Calculations on In₂Ba₆ON (#225) with MACE-MPA-0 (machine-learned potential) yield a shear modulus (Hill average) of 10.72 GPa, a Young's modulus (Hill average) of 28.80 GPa, a highest zone-centre vibration of the computed cell of 229.4 cm⁻¹, a Poisson's ratio (Hill average) of 0.343, a longitudinal speed of sound in a polycrystal of 2.948 km/s and a transverse speed of sound in a polycrystal of 1.440 km/s. Calculations on PtPdGe₂ (#31) with HSE yield a density of states within about 0.4 eV of the Fermi level of 0.231 states/eV per atom, a highest zone-centre vibration of the computed cell of 249.9 cm⁻¹ and an energy of mixing from PtGe and PdGe in the Pnma structure of -12.09 meV/atom. Calculations on Ni₂YMgSi₂ (#164) with SCAN yield a volume of 15.4 Å³ per atom. Calculations on In₂Si₄O₁₁ (#2) with HSE06+D3(BJ) yield a calculated smallest direct gap of 4.209 eV, a shear modulus (Hill average) of 28.19 GPa, a Young's modulus (Hill average) of 74.41 GPa and a Poisson's ratio (Hill average) of 0.320. Calculations on Zr₂ScAg (#99) with MS0 yield a calculated band gap of 0.00 eV. With GGA-PBEsol, we obtain for Hg6MgS2Se5 (R3m) a formation energy of -0.34 eV per atom. With r²SCAN, we obtain for B₂PSb (#160) (remark: without LO-TO splitting) a highest zone-center phonon of 768 cm⁻¹. With GGA-PBEsol, we obtain for Ga₂ZnAg₂ (#164) a lowest optical phonon at the zone centre (negative if imaginary) of 51.23 cm⁻¹. With OFR2, we obtain for Sn₂In₇ (#162) a calculated band gap of 0.00 eV. With GGA-PBEsol, we obtain for LaYCu2O4 (P-3m1) (1 + 1 superlattice) (remark: doubtful) a hole mass (harmonic mean over directions) of 2.366 m_e. Calculations on Al₂Ga₄PSb₅ (#156) with TPSSh yield a calculated smallest direct gap of 0.482 eV. Calculations on GaAgSi₅ (#123) with r²SCAN yield a density of states within about 0.2 eV of the Fermi level of 0.340 states/eV per atom. Calculations on Ag4Al3 (Immm) (-2% biaxial strain in the (001) plane) with GGA-PBEsol (remark: without LO-TO splitting) yield a highest zone-center phonon of 293 cm⁻¹. With DFT-LDA, we obtain for Hf₂H₄SeS₃ (#8) (remark: doubtful: it includes the strain energy of another functional's geometry) a formation energy of -0.97 eV per atom. Calculations on TiAg2Al (Fm-3m) with PET-OMAD-S (machine-learned potential) yield a shear modulus (Hill average) of 28.09 GPa, a Young's modulus (Hill average) of 78.05 GPa, an elastic constant C11 of 124.6 GPa, an elastic constant C12 of 114.3 GPa, an elastic constant C44 of 70.88 GPa and a Poisson's ratio (Hill average) of 0.390. Calculations on CsRbK2I4 (P2/m) with GGA-PBEsol (remark: without LO-TO splitting) yield a highest zone-center phonon of 112 cm⁻¹. With GGA-PBEsol, we obtain for ScS (#187) (remark: without LO-TO splitting) a highest zone-center phonon of 325 cm⁻¹. Calculations on SbInS₃ (#161) with r²SCAN yield an electron effective mass of 2.16 electron masses. Calculations on SnInAu₈Pd₂ (#2) with SevenNet-l3i5 (machine-learned potential) yield a bulk modulus of 119 GPa. With r²SCAN+SOC, we obtain for PbSnSrTe₃ (#44) an electron effective mass of 0.15 electron masses. Calculations on ThLi₂Br₂I₄ (#12) with r²SCAN yield a formation energy of -1.67 eV per atom. With r²SCAN, we obtain for Al₄Ir₅W (#123) a calculated band gap of 0.00 eV. With GGA-PBEsol, we obtain for Zn₂PdLaCa (#44) (under biaxial strain of -1.2% in the (100) plane) a lowest optical phonon at the zone centre (negative if imaginary) of 76.22 cm⁻¹. Calculations on SrBaFr₂F₆ (#225) with HISS yield a calculated smallest direct gap of 8.409 eV. Calculations on Bi₂MgO₆ (#12) with GGA-PBEsol (remark: without LO-TO splitting) yield a highest zone-center phonon of 651 cm⁻¹. Calculations on AlGa₂ScN₄ (#25) with GGA-PBEsol yield a hole mass (harmonic mean over directions) of 1.422 m_e, a shear modulus (Hill average) of 74.78 GPa, a Young's modulus (Hill average) of 196.5 GPa, a Poisson's ratio (Hill average) of 0.314 and a longitudinal speed of sound in a polycrystal of 7.658 km/s. With GGA-PBEsol, we obtain for Al₂Ru₇ (#164) a calculated band gap of 0.00 eV. Calculations on CrNb₅ (#65) (under biaxial strain of -1.2% in the (010) plane) with HSE yield a calculated band gap of 0.00 eV. Calculations on ZrHf₃N₄ (#25) with GGA-PBEsol yield a formation energy of -1.86 eV per atom. With r²SCAN-L, we obtain for GaAlNa₂S₄ (#121) (remark: doubtful) an electron effective mass of 0.30 electron masses. Calculations on Bi₂Te₂Se (#12) with r²SCAN+D4 yield a volume of 33.3 Å³ per atom. With GGA-PBEsol, we obtain for IrNaSSe (#160) a lowest optical phonon at the zone centre (negative if imaginary) of 110.4 cm⁻¹.